GGA-PBEsol run on tetragonal Fe2Co3Ni3 in P4mm, No. 99, neutral Co antisite on the Fe site (Co_Fe) (next to 8 Co and 4 Ni), 32-atom simulation cell finished: average nearest-neighbor outward relaxation at the defect site = -0.013 Å, max. displacement of host atoms = 0.019 Å
r2SCAN meta-GGA run on tetragonal MgAl2 in I4/mmm, No. 139, neutral Al antisite on the Mg site (Al_Mg), 27-atom simulation cell finished: average nearest-neighbor outward relaxation at the defect site = -0.032 Å, max. displacement of host atoms = 0.038 Å
GGA-PBE run on trigonal Cs3BiSbBr9 in P3m1, No. 156, neutral Br vacancy (V_Br) (next to 1 Sb), 28-atom simulation cell finished: average nearest-neighbor outward relaxation at the defect site = -0.288 Å, max. displacement of host atoms = 0.513 Å
PBE+D3(BJ) run on monoclinic ordered GaTe0.5Se0.5 in Cm, No. 8, neutral Te vacancy (V_Te) (site 2 of 3), 36-atom simulation cell finished: average nearest-neighbor outward relaxation at the defect site = -0.335 Å, max. displacement of host atoms = 0.585 Å
GGA-PBEsol run on tetragonal ordered Sn0.25Si0.25Ge0.5 in I-42d, No. 122, neutral Ge antisite on the Sn site (Ge_Sn), -3% biaxial strain in the (001) plane, 32-atom supercell finished: average nearest-neighbor outward relaxation at the defect site = -0.118 Å, max. displacement of host atoms = 0.120 Å
r2SCAN meta-GGA run on cubic ordered BeTe0.25Se0.75 in P-43m, No. 215, neutral Se vacancy (V_Se), 32-atom simulation cell finished: average nearest-neighbor outward relaxation at the defect site = -0.089 Å, max. displacement of host atoms = 0.111 Å
GGA-PBEsol run on GeSiO4 in C2221, neutral Si-on-Ge antisite, 24-atom cell finished: average nearest-neighbor outward relaxation at the defect site = -0.121 Å, max. displacement of host atoms = 0.140 Å
GGA-PBEsol run on tetragonal niobium monophosphide in I4_1md, No. 109, neutral Nb vacancy (V_Nb), 36-atom simulation cell finished: average nearest-neighbor outward relaxation at the defect site = -0.040 Å, max. displacement of host atoms = 0.078 Å
GGA-PBE run on trigonal InGaPSb in P3m1, No. 156, neutral Sb antisite on the P site (Sb_P), 36-atom supercell, -2.4% in-plane biaxial strain, (0001)-oriented in the ordered crystal's frame finished: average nearest-neighbor outward relaxation at the defect site = 0.201 Å, max. displacement of host atoms = 0.241 Å
GGA-PBEsol run on TiNbCo4 in F-43m, neutral Nb vacancy, 24-atom cell finished: average nearest-neighbor outward relaxation at the defect site = -0.054 Å, max. displacement of host atoms = 0.353 Å
GGA-PBE run on NaMnAs in P4/nmm, neutral As vacancy, 24-atom cell finished: average nearest-neighbor outward relaxation at the defect site = -0.128 Å, max. displacement of host atoms = 0.138 Å
GGA-PBEsol run on TaNbO5 in Pm, neutral O vacancy (next to 2 Ta), under +1% of biaxial strain in the (001) plane (on the ordered crystal's own axes), 28-atom cell finished: average nearest-neighbor outward relaxation at the defect site = 0.119 Å, max. displacement of host atoms = 0.275 Å
GGA-PBE run on cubic nickel disilicide in Fm-3m, No. 225, neutral Si vacancy (V_Si), 24-atom simulation cell finished: average nearest-neighbor outward relaxation at the defect site = 0.046 Å, max. displacement of host atoms = 0.059 Å
DFT-LDA run on rhombohedral Ga3PO7 in R3m, No. 160, neutral O vacancy (V_O) (1-fold site), 33-atom simulation cell finished: average nearest-neighbor outward relaxation at the defect site = -0.206 Å, max. displacement of host atoms = 0.206 Å
r2SCAN meta-GGA run on BaZnAsF in P4/nmm, neutral Zn vacancy, 32-atom cell finished: average nearest-neighbor outward relaxation at the defect site = -0.006 Å, max. displacement of host atoms = 0.096 Å
GGA-PBE run on trigonal TaNbC in P3m1, No. 156, neutral C vacancy (V_C), 27-atom simulation cell finished: average nearest-neighbor outward relaxation at the defect site = 0.046 Å, max. displacement of host atoms = 0.051 Å